formula & space group & case & method & remark & result \\
\hline
Al2 Au8 Mg1 & C2/m & - & PET-OMAD-S (machine-learned potential) & without LO-TO splitting & highest phonon wavenumber at q = 0 (without LO–TO splitting) 269 cm-1 \\
Co1 Ru2 Sc3 & P4/mmm & (101) slab, 11.9 Å thin film & vdW-DF3-opt1 & - & DOS near E$_F$ (about ±0.2 eV) 0.954 states/eV per atom \\
Ag6 Au2 Mn1 & P$\bar{1}$ & - & PBEsol & - & a-axis lattice constant 3.986 angstrom; b 6.354 angstrom; unit-cell edge length c 6.490 angstrom; density ρ 12.28 g/cc; mean NN distance 2.807 angstrom; mean bond length at the Mn site for 12-fold coordination 2.838 angstrom \\
Cd1 Hg2 Se1 Te2 & I$\bar{4}$m2 & - & EV93 & - & calculated HOMO-LUMO gap 0.061 eV \\
S2 Sc5 & C2/c & (110) slab, 11.0 Å thin film & HISS & doubtful: it includes the strain energy of another functional's geometry & surface energy 1.4 J m-2 \\
V5 W11 & P4/mmm & neutral W monovacancy (v$_{\mathrm{W}}$) (site 4 of 4), supercell size: 32 atoms & LDA & - & DOS near E$_F$ (about ±0.4 eV) 0.684 states/eV per atom \\
HfZrSSe3 & P2/m & As substituting for Se (site 2 of 3), 1 in 12 & HSE06+D3(BJ) & - & calculated maximum gap around the Fermi energy 0.469 eV; calculated HOMO-LUMO gap 0.000 eV \\
Al1 C1 La1 Y2 & P4/mmm & neutral Al on the La site (Al$_{\mathrm{La}}$), vs. pure elements, 40 atoms/cell & HSE06 & doubtful: it includes the strain energy of another functional's geometry & defect formation energy 1.3 eV \\
χ-WCo$_3$ & - & Ti substitutional on W (Ti$_{\mathrm{W}}$), 1 in every 6 substituted & PBEsol & - & substitution energy -0.9 eV \\
montroydite (HgO) & - & As substitutional on Hg (As$_{\mathrm{Hg}}$), 1 in every 16 substituted & r2SCAN+rVV10 & - & a-axis lattice constant 6.854 angstrom; unit-cell edge length c 3.462 angstrom; mean dopant-site bond length (CN = 2) 1.798 angstrom; ΔV$_{atom}$/V$_{atom}$ -2.324 % \\
Ti2W2CN & I-4m2 & (100) surface, 8.4 Å film & vdW-DF & - & calculated E$_{gap}$ 0.0 eV \\
B1 Ga3 N3 P1 & P3m1 & (11$\bar{2}$0) slab, 6.4 Å thin film & WC & - & calculated E$_{gap}$ 1.3 eV \\